Calculated properties

Crystal & Functional & Distance to the closest Ti atom at the foot of the step [Å] & Absolute Hirshfeld spin moment at the foot of the step [Bohr magnetons] \\
\hline
Sb/Ti(0001) (single adatom, B step, triangular microfacet) & DFT (PBEsol) & 2.79 & 0.00 \\